{"compound": "InP", "space_group": "F-43m", "system": "ordered alloy with Si on 1 of 8 In sites, neutral In7SiP8 cell of symmetry F-43m", "method": "r²SCAN", "lattice constant a_avg expressed for the parent unit cell [Å]": 5.852}
{"compound": "reaction Mo(CH2CHCH2)Cp(CO)2* + O* → MoCp(CO)2* + CH2CH(CH2)O* on Mo(110) precovered with 4.6 O per nm²", "system": "slab cell with a surface area of 1.75 nm²", "method": "harmonic transition-state theory on optB88-vdW//rev-vdW-DF2", "remark": "the same calculation in rev-vdW-DF2 missed its lab check on clean surfaces' barriers; only an estimate, as no saddle converged; may be too fast, as any rise to the separated fragments isn't counted", "log10 of the forward rate constant in s⁻¹ at 200 °C, per site at unit coverages": -6.4, "log10 of the forward rate constant in s⁻¹ at 300 °C, per site at unit coverages": -2.9, "log10 of the forward rate constant in s⁻¹ at 400 °C, per site at unit coverages": -0.4}
{"compound": "intergranular diffusion of Ru along the Σ5 (310)[001] symmetrical tilt boundary in fcc Ir", "method": "PBEsol", "remark": "the same calculation in r2SCAN missed its lab check", "E_m^[001] (Ru interstitial/interstitialcy) [eV]": 0.71, "E_m^[1-30] (Ru interstitial/interstitialcy) [eV]": 0.70}
{"compound": "elementary step CH2OH* → CH2* + OH* over Al/Cu-terminated η2-CuAl(001) with lattice axes ordered b < c < a", "method": "r2SCAN+rVV10//rev-vdW-DF2", "remark": "not checked against measurements", "reaction energy for separately adsorbed reactants and products [eV]": -0.97}
{"compound": "the first transition state in the aqueous cleavage of the Si-C bond of Si(OH)3-CH2F (a cluster model of a low-k film, as made or after a plasma) by acid hydrolysis with H3O⁺", "system": "3 further explicit waters, etchant at 1 mol/L, associative path; at this point: Si-O forms", "method": "ωB97M-V/SMD//B3LYP-D4", "Wiberg bond index of the Si–C bond to the leaving group": 0.76, "IAO charge on the central Si atom [e]": 1.81, "IAO charge on the leaving C [e]": -0.37, "Wiberg bond index of the forming Si–O bond": 0.17}
{"compound": "rutile TiO2", "space_group": "P42/mnm", "system": "Rh on Ti's site, net spin 2 μB at charge +1 and 1 μB at charge 0, in a metastable form at charge +1 and 0", "method": "HSE06", "remark": "depends on the cell's size; the host also self-traps holes; such energies were too low in their lab check", "E_em^vert (h⁺ capture, initial q = 0) [eV]": 0.12, "vertical photoionization energy for hole emission from charge state +1 [eV]": 1.54}
{"compound": "orthorhombic HfO2", "space_group": "Pca21, No. 29", "system": "tantalum-on-hafnium substitution, charge 0, spin 1/2, about C1 symmetry, nucleus: O with 1 Ta at 2.13 Å and 3 Hf at 2.13 to 2.23 Å, 2.13 Å from the atom with the most spin", "method": "HSE06", "remark": "the electron may be partly the host's own", "¹⁷O isotropic hyperfine coupling constant [MHz]": 1.01, "anisotropic ¹⁷O hyperfine coupling constant b (A∥ = a + 2b) [MHz]": -4.54, "¹⁷O quadrupole coupling constant [MHz]": -1.88, "electric field gradient asymmetry parameter": 0.71, "spin density integrated over the atom's Voronoi cell [electrons]": 0.041, "p contribution to the site's PAW-sphere spin magnetisation [electrons]": 0.009}
{"compound": "anatase-type TiO2 with Ti-site co-doping by 2 Mg and 4 Sb per 12 formula units", "system": "relaxed to zero stress, lowest-energy configuration sampled", "method": "LDA", "remark": "the same calculation in r2SCAN+rVV10 missed its lab check; these methods wrongly put other TiO2 phases below rutile", "energy relative to rutile [meV per formula unit]": 100.7}
{"compound": "V_In + H near the interface of a-HfO2 on a-In2O3", "system": "depth in a-In2O3 = 0.8 Å, relative to interface 1", "method": "TASK", "remark": "one site in one model; a metastable level in HSE06; the glass itself may hold the carrier; involves a charge at which the stack's own anions bond to each other; the same calculation in HSE06 missed its lab check", "defect level (+2/+1) above E_V of a-In2O3 [eV]": 0.63}
{"compound": "unpassivated InAs(110) surface", "system": "etch step *In + *AsH2 + HBr(g) → *In-Br + AsH3(g) (HBr turning AsH2 into AsH3; once the site has reacted with 2 HBr), A_cell = 1.57 nm²", "method": "RPBE//r2SCAN+rVV10", "remark": "not checked against measurements; a better way to the gas may need less; includes a rearrangement after desorption", "desorption energy of the gas-phase product [eV]": -0.73}
{"compound": "4H-SiC", "system": "palladium-on-silicon substitution, 4H, hex. Si site, net charge +2, 1E+20 defects/cc, excl. free-carrier scattering", "method": "PBEsol (partly with r2SCAN force constants) + T-matrix and Boltzmann transport", "remark": "the same calculation in r2SCAN missed its lab check on dopants that give free carriers; from a small supercell, whose images affect the defect strongly", "mode-averaged phonon scattering rate at 2 THz due solely to defect-induced mass disorder [ns⁻¹]": 0.82, "mode-averaged phonon scattering rate at 3 THz due solely to defect-induced mass disorder [ns⁻¹]": 6.3, "mode-averaged phonon scattering rate at 4 THz due solely to defect-induced mass disorder [ns⁻¹]": 42, "mode-averaged phonon scattering rate at 6 THz due solely to defect-induced mass disorder [ns⁻¹]": 290, "mode-averaged phonon scattering rate at 8 THz due solely to defect-induced mass disorder [ns⁻¹]": 74, "mode-averaged phonon scattering rate at 12 THz due solely to defect-induced mass disorder [ns⁻¹]": 60}
{"compound": "α-Al2O3(0001) with mixed termination after chlorination, 5.1 terminal Cl and 5.1 bridging OH per square nanometre", "system": "Al atom (in C4H10AlO; bonded to O and C, and to 3 O of the surface) of the adsorbed product of the step O-H* + AlMe2(OiPr) → O-AlMe(OiPr)* + CH4, at a coverage of 0.73/nm²", "method": "r2SCAN ΔSCF on r2SCAN+rVV10 geometries", "remark": "its lab check passed, but had no case like this; the product may have lower forms", "Al 2p3/2 binding energy shift relative to the substrate peak [eV]": -0.12, "initial-state part of BE(Al 2p3/2) − BE(substrate Al 2p3/2) [eV]": -0.19, "screening component of the substrate-referenced aluminum 2p3/2 binding-energy shift [eV]": 0.07}